Calculated properties

CrSCl, 2D form by LDA → magnetic moment 1.0 Bohr magnetons per atom